formula; space group; system; functional; E_surf [J/m2]
Ti3AlO; Cmcm; (001) surface; r2SCAN meta-GGA; 1.93